First-principles data

| formula | space group | case | functional | result |
|---|---|---|---|---|
| GdRuO4 | C2/c | - | r2SCAN | shear elastic modulus 76 GPa; E 197 GPa |
| ThRhSi3 | I4mm | - | Eliashberg theory (on r²SCAN's linear response, with PBEsol's spin-orbit correction) | λep⟨(ħω)²⟩ in r²SCAN, including any correction for spin–orbit coupling 270 meV²; ω_log 18.8 meV |
| alpha′-gallium sesquisulfide | Cc | - | derived from AMSET without the carriers' screening of phonons (r²SCAN's bands fitted to HSE06's, with spin-orbit coupling), and from the phonons' Boltzmann equation (r²SCAN) | n-type zT_max at 900 K with κ_lat extrapolated from 300 K 0.116 |
| ZnSiAsP | I212121 | - | r2SCAN | r2SCAN-BTE phonon thermal conductivity at 300 K, maximised over all directions 20.70 W/mK |
| SrCa2Lu6O12 | P-6 | - | r2SCAN | magnetic moment per atom 0.00 Bohr magnetons per atom |
| NaNi2IO6 | R-3 | - | r²SCAN+U | site magnetic moment (max.) 1.68 μB; Js 0.00 T; lowest energy among non-FM spin configurations, referenced to FM -6 meV per magnetic atom |
| InGaTe3 | Cc | - | an optimally tuned hybrid with spin-orbit coupling | theoretical bandgap energy 1.40 eV |
| Mg3Ga2Se6 | C2 | - | r2SCAN | magnetic moment per atom 0.00 Bohr magnetons per atom |
| Bi6WO12 | R-3 | - | r²SCAN+rVV10 | E_form -1.59 eV/atom |
| Ag2Ta4O11 | R-3c | - | r²SCANh | magnetic moment per atom 0.00 Bohr magnetons per atom |
| TiNi6Si | P4/mmm | - | r2SCAN | density 8.16 g/cc; energy relative to competing phases 25 meV/atom; atomisation energy per atom 5.08 eV/atom; density of states at the Fermi level 0.33 per eV per atom |
| chalcopyrite copper gallium selenide | - | temperature: 300, bands: hse06, carriers: electrons, doping: 19 | strained cells' stresses (r²SCAN) | longitudinal elastic modulus (AMSET input) 113 GPa |
| Ba3Sn2 | P43212 | - | r2SCAN | density 5.36 g/cc; energy relative to competing phases -3 meV/atom; atomisation energy per atom 3.33 eV/atom |
| Zr2CuSi4(170) surface | Cmcm | - | r²SCAN+rVV10 | WF 4.38 eV |
| Mo3Al2C | P4132 | - | PBEsol | E_form -0.21 eV/atom |
| Dy3AlS6 | Cmc21 | - | HSE06+D3 | mean atomic volume 21.6 A^3/atom |